Computed values

| Formula | Space group | Functional | Remark | Result |
|---|---|---|---|---|
| TlSbS3 | Cmc21 | PET-OMat-S+D3(BJ) (machine-learned potential) | - | VRH shear modulus G 20.84 GPa; Young's modulus (Voigt–Reuss–Hill average) 52.59 GPa; ν (Hill average) 0.262 |
| TiSiO4 | C2221 | GGA-PBEsol | - | VRH shear modulus G 25.91 GPa; Young's modulus (Voigt–Reuss–Hill average) 72.10 GPa; ν (Hill average) 0.391; polycrystalline longitudinal sound velocity 8.765 km/s; aggregate shear-wave velocity V$_S$ 3.707 km/s |
| Mg3SSeTe | Imm2 | GGA-PBEsol | - | VRH shear modulus G 14.00 GPa; Young's modulus (Voigt–Reuss–Hill average) 38.11 GPa; ν (Hill average) 0.362; polycrystalline longitudinal sound velocity 4.498 km/s; aggregate shear-wave velocity V$_S$ 2.094 km/s |
| tungsten niobium carbide (W$_3$NbC$_4$) | Cmm2 | PET-MAD-S 1.6 (machine-learned potential) | - | VRH shear modulus G 206.2 GPa; Young's modulus (Voigt–Reuss–Hill average) 502.1 GPa; ν (Hill average) 0.218; polycrystalline longitudinal sound velocity 6.546 km/s; aggregate shear-wave velocity V$_S$ 3.932 km/s; elastic-constant Debye temperature T$_D$ 586.2 K |
| MgLaPt2Al2 | P-3m1 | SevenNet-l3i5 (machine-learned potential) | - | VRH shear modulus G 19.30 GPa; Young's modulus (Voigt–Reuss–Hill average) 54.00 GPa; C$_{11}$ 149.4 GPa; C$_{12}$ 104.2 GPa; C$_{13}$ 65.00 GPa; C$_{33}$ 90.18 GPa |
| TiPtZn | P4/nmm | PET-MAD-S 1.6 (machine-learned potential) | - | VRH shear modulus G 35.89 GPa; Young's modulus (Voigt–Reuss–Hill average) 98.34 GPa; C$_{11}$ 150.8 GPa; C$_{12}$ 137.9 GPa; C$_{13}$ 84.48 GPa; C$_{33}$ 219.1 GPa |
| AlCFe$_2$La$_2$Si | Cm | PET-OMat-S (machine-learned potential) | - | VRH shear modulus G 42.82 GPa; Young's modulus (Voigt–Reuss–Hill average) 108.6 GPa; highest Γ-point phonon frequency of the simulation cell 809.4 cm⁻¹; mixing enthalpy with respect to C2/m La$_2$Fe$_2$Al$_2$C and C2/m La$_2$Fe$_2$Si$_2$C -2.900 meV/atom; ν (Hill average) 0.268; polycrystalline longitudinal sound velocity 4.787 km/s |
| ordered Al$_{0.5}$In$_{0.5}$N | P-4m2 | r²SCAN | - | VRH shear modulus G 85.24 GPa; Young's modulus (Voigt–Reuss–Hill average) 219.7 GPa; highest Γ-point phonon frequency of the simulation cell 663.1 cm⁻¹; mixing enthalpy with respect to F-43m AlN and F-43m InN 64.17 meV/atom; ν (Hill average) 0.289; polycrystalline longitudinal sound velocity 7.216 km/s |
| ScIn2AlN4 | Cmmm | PET-MAD-S 1.6 (machine-learned potential) | - | VRH shear modulus G 125.4 GPa; Young's modulus (Voigt–Reuss–Hill average) 314.4 GPa; ν (Hill average) 0.254; polycrystalline longitudinal sound velocity 7.571 km/s; aggregate shear-wave velocity V$_S$ 4.349 km/s; elastic-constant Debye temperature T$_D$ 642.8 K |
| lanthanum zirconium carbide (LaZrC) | Pmmn | PET-OMat-S (machine-learned potential) | - | VRH shear modulus G 26.30 GPa; Young's modulus (Voigt–Reuss–Hill average) 62.59 GPa; ν (Hill average) 0.190; polycrystalline longitudinal sound velocity 3.413 km/s; aggregate shear-wave velocity V$_S$ 2.112 km/s; elastic-constant Debye temperature T$_D$ 244.8 K |
| HgZn3Se3Te | R3m | Stillinger-Weber (force field) | - | VRH shear modulus G 25.70 GPa; Young's modulus (Voigt–Reuss–Hill average) 68.22 GPa; C$_{11}$ 117.4 GPa; C$_{12}$ 54.73 GPa; C$_{13}$ 41.07 GPa; C$_{33}$ 91.25 GPa |
| half-Heusler IrSbTi | - | r²SCAN | - | VRH shear modulus G 71.74 GPa; Young's modulus (Voigt–Reuss–Hill average) 189.1 GPa; C$_{11}$ 259.3 GPa; C$_{12}$ 129.6 GPa; C$_{44}$ 76.73 GPa; highest Γ-point phonon frequency of the simulation cell 285.4 cm⁻¹ |
| sodium tantalum nitride (NaTaN$_2$) | I-42d | GGA-PBEsol | - | VRH shear modulus G 35.48 GPa; Young's modulus (Voigt–Reuss–Hill average) 90.84 GPa; C$_{11}$ 119.2 GPa; C$_{12}$ 33.85 GPa; C$_{13}$ 55.17 GPa |
| BiGa$_4$PSb$_2$ | Pmm2 | HSE06 | - | VRH shear modulus G 36.13 GPa; Young's modulus (Voigt–Reuss–Hill average) 89.16 GPa; ν (Hill average) 0.234; polycrystalline longitudinal sound velocity 4.229 km/s; aggregate shear-wave velocity V$_S$ 2.493 km/s; elastic-constant Debye temperature T$_D$ 273.4 K |
| Fe2Al3 | P-3m1 | PET-OMat-S (machine-learned potential) | not the ground state | VRH shear modulus G 45.86 GPa; Young's modulus (Voigt–Reuss–Hill average) 116.7 GPa; C$_{11}$ 154.6 GPa; C$_{12}$ 81.10 GPa; C$_{13}$ 14.13 GPa; C$_{33}$ 239.1 GPa |
| In-Zr-Cu compound InZrCu$_4$ | F-43m | MACE-MPA-0 (machine-learned potential) | - | VRH shear modulus G 43.07 GPa; Young's modulus (Voigt–Reuss–Hill average) 115.2 GPa; C$_{11}$ 160.7 GPa; C$_{12}$ 97.09 GPa; C$_{44}$ 52.77 GPa; ν (Hill average) 0.338 |